| Compound | Symmetry | System | Method | Formation energy [eV] |
|---|---|---|---|---|
| Rh3CuAl4 | Pmmm, No. 47 | V(Cu)[0], relative to the pure elements, supercell of 32 atoms | r2SCAN+D3(BJ)-ATM | 0.5 |